Computed values

PBEsol run on Cu2SiS3 in Imm2, (100) face, 10.9 Å film finished: surface energy = 0.32 J/m²